Simulation summary

| crystal | case | method | remark | result |
|---|---|---|---|---|
| bare platinum(111) | reaction HfCp(NMe2)3 → Hf(C5H5)(NMe2)2* + NMe2* (HfCp(NMe2)3 = (cyclopentadienyl)tris(dimethylamido)hafnium), A = 1.07 nm² per cell | r2SCAN+rVV10 | not checked against measurements; its electronic state is in doubt; other bonds change too | reaction energy from the separated reactants to the adsorbed products -3.31 eV |
| amorphous Si3N4 surface with 4.3 NH2 nm⁻² and 4.3 NH nm⁻² | reaction [C8H17O3P]H* + Ru(EtCp)2 → [C8H17O3P]Ru(EtCp)* + EtCpH (Ru(EtCp)2 = bis(ethylcyclopentadienyl)ruthenium) at a full inhibitor layer of octylphosphonic acid (bound by OctPO3H2 + NH2* → PC8H18O3* + NH3; 4.3 per nm²), less one molecule per cell,, A = 1.16 nm² per cell | HSE06-D3(BJ)//r2SCAN+rVV10 | not checked against measurements; its edge-sharing tetrahedra may be unusually reactive; one patch of a glass that a learned potential made; the reference layer relaxed to a lower form; the slab has a lower form | reaction energy from the separated reactants to the adsorbed products 1.35 eV |
| amorphous HfO2 with 6.7 OH/nm² | reaction O-H* + HfCp(NMe2)3 → O-Hf(C5H5)(NMe2)2* + HNMe2 (HfCp(NMe2)3 = (cyclopentadienyl)tris(dimethylamido)hafnium) at a full inhibitor layer of 1,2,4-triazole (bound by triazole + OH* → C2H2N3* + H2O; 4.2 per nm²), A = 1.19 nm² per cell | ωB97M-V//r2SCAN+rVV10 | not checked against measurements; a surface atom is drawn up, over an unknown barrier; one patch of a glass that a learned potential made | reaction energy from the separated reactants to the adsorbed products -0.52 eV; ΔE_r for non-interacting reactants going to non-interacting products 0.08 eV |
| clean (100)-oriented TiN surface | reaction MoO2Cl2 → MoO2Cl2* (between the inhibitors) at a full inhibitor layer of 2,2,6,6-tetramethyl-3,5-heptanedione (enol) (bound by Hthd → C11H19O2* + ½ H2; 1.7 per nm²), A = 1.78 nm² per cell | r2SCAN+rVV10 | not checked against measurements; its electronic state is in doubt | reaction energy from the separated reactants to the adsorbed products -3.92 eV |
| bare cubic TaN(100), distorted | reaction MoO2Br2 → MoO2Br* + Br*, 1.54 nm² cell | rev-vdW-DF2//r2SCAN+rVV10 | not checked against measurements; a structure isn't fully relaxed; its electronic state is in doubt; other bonds change too; the ideal slab's distortion is peculiar to this cell | reaction energy from the separated reactants to the adsorbed products, with the surface annealed -5.44 eV |
| amorphous Al2O3 with 7.2 OH/nm² | reaction O-H* + AsH3 → O-AsH2* + H2 (with that O pulled off the surface in the product's settled form, so that the unit has no bond to the surface), A = 1.11 nm² per cell | rev-vdW-DF2//r2SCAN+rVV10 | not checked against measurements; a product has no bond to the surface, and might desorb; includes a surface proton's move; one patch of a glass that a learned potential made; the slab has a lower form | reaction energy from the separated reactants to the adsorbed products 0.32 eV; ΔE_r for non-interacting reactants going to non-interacting products 0.43 eV; energy of the separated products relative to the separated reactants, with surface annealing 0.07 eV; by-product desorption energy 0.12 eV |
| Cu2O(100) with 5.6 bridging OH per nm² (a model of copper's native oxide) | reaction [C5H7O2]* + HfCl4 → Cl* + [C5H7O2]HfCl3* at a full inhibitor layer of acetylacetone (enol) (bound by Hacac + OH* → C5H7O2* + H2O; 2.8 per nm²), less one molecule per cell,, 1.43 nm² cell | optB88-vdW//r2SCAN+rVV10 | not checked against measurements; in the adsorbed product the ligand only bridges to the surface | reaction energy from the separated reactants to the adsorbed products -1.34 eV |
| Mo native oxide, modeled as a-MoO3 with 4.1 OH/nm² | reaction O-H* + HfCl4 → O-HfCl3* + HCl at a full inhibitor layer of pyridine (bound by pyridine → C5H4N* + H*; 2.0 per nm²), A = 1.46 nm² per cell | optB88-vdW//r2SCAN+rVV10 | not checked against measurements; a structure isn't fully relaxed; one patch of a glass that a learned potential made | reaction energy from the separated reactants to the adsorbed products -1.64 eV |
| SiOCH model surface of methylated a-SiO2 (2.8 Si-CH3/nm², 1.4 OH/nm²) | reaction O-H* + Ni(dmap)2 → O-Ni(dmap)* + Hdmap (Ni(dmap)2 = bis(1-dimethylamino-2-propoxo)nickel), A = 1.45 nm² per cell | rev-vdW-DF2//r2SCAN+rVV10 | not checked against measurements; one patch of a glass that a learned potential made; the slab may have a lower form | reaction energy from the separated reactants to the adsorbed products -0.44 eV; ΔE_r for non-interacting reactants going to non-interacting products 0.55 eV; by-product desorption energy 0.99 eV |
| bare ruthenium(0001) | reaction Ru(tmm)(CO)3 → Ru(tmm)(CO)2* + CO* (Ru(tmm)(CO)3 = tricarbonyl(trimethylenemethane)ruthenium) at a full inhibitor layer of 1,2-ethanedithiol (bound by ethanedithiol → C2H5S2* + ½ H2; 3.2 per nm²), less one molecule per cell,, A = 1.57 nm² per cell | optB88-vdW//r2SCAN+rVV10 | not checked against measurements; other bonds change too | reaction energy from the separated reactants to the adsorbed products -2.03 eV |
| bare Cu(111) | reaction [C3H2N2]H* + Ru(EtCp)2 → [C3H2N2]Ru(EtCp)* + EtCpH (Ru(EtCp)2 = bis(ethylcyclopentadienyl)ruthenium) at a full inhibitor layer of imidazole (bound by imidazole → C3H3N2* + ½ H2; 6.1 per nm²), less one molecule per cell,, 1.48 nm² cell | rev-vdW-DF2//r2SCAN+rVV10 | not checked against measurements; a spectator ligand has slipped on or left its metal | reaction energy from the separated reactants to the adsorbed products 3.09 eV |
| model of the native oxide film on cobalt, wurtzite CoO(0001) with bridging OH at a surface density of 5.7 nm⁻² | reaction Ru(cymene)(chd) → C16H21Ru* + H* (by C-H scission, and then H2O leaves to the gas, taking the surface's OH with it; Ru(cymene)(chd) = (1,3-cyclohexadiene)(p-cymene)ruthenium), A = 1.40 nm² per cell | r2SCAN+rVV10 | not checked against measurements | reaction energy from the separated reactants to the adsorbed products -0.56 eV; ΔE_r for non-interacting reactants going to non-interacting products 0.61 eV; by-product desorption energy 1.18 eV |